Cu2GaFeTe4 in I-4, No. 82 by DFT-PBEsol -> ΔE_f -0.1 eV atom⁻¹
SrYNO in P4/mmm, No. 123 by DFT (LDA) -> ΔE_f -2.7 eV atom⁻¹
Cs4OCl2 in I4/mmm, No. 139 by DFT (LDA) -> ΔE_f -1.9 eV atom⁻¹
LiYS2 in R3m, No. 160 by AM05 (remark: doubtful: it includes the strain energy of another functional's geometry) -> ΔE_f -1.8 eV atom⁻¹
Be2Ge2PBiAs2 in C2, No. 5 by PET-OMat-S (machine-learned potential) -> ΔE_f -0.1 eV atom⁻¹
SrZn2Pd3 in P6/mmm, No. 191 by DFT-HSE06 -> ΔE_f -0.8 eV atom⁻¹
Ta2MoCo in P4/mmm, No. 123 by PET-OMat-S (machine-learned potential) -> ΔE_f -0.2 eV atom⁻¹
Nb4Rh4SbAs3 in P-43m by MACE-MPA-0 (machine-learned potential) -> ΔE_f -0.3 eV atom⁻¹
VPd2Au in P4/mmm, No. 123 by LAK (remark: doubtful: it includes the strain energy of another functional's geometry) -> ΔE_f -0.1 eV atom⁻¹
KMgTlF4 in I4mm, No. 107 by rSCAN (remark: doubtful: it includes the strain energy of another functional's geometry) -> ΔE_f -3.1 eV atom⁻¹
Y4ZnSi3 in P4/mmm, No. 123 by DFT-HSE06 (remark: doubtful: it includes the strain energy of another functional's geometry) -> ΔE_f -0.5 eV atom⁻¹
Zn4STe3 in R3m, No. 160 by optPBE-vdW -> ΔE_f -0.5 eV atom⁻¹